DFT results

crystal & case & method & remark & Fermi level, counted upwards from the conduction band minimum, at which the ion takes two electrons and parts into a neutral O vacancy and a distant ion (charge +1) [eV] \\
\hline
F_O in a-InGaZnO$_{4}$ (cooling rate 3 K/ps) & original O-site coordination: Ga, Zn and In at 1.87, 2.06 and 2.12 Å, respectively & HSE06 & a learned potential made the glass; not checked against measurements; one site in one model; includes a lasting rearrangement of the glass & 0.51 \\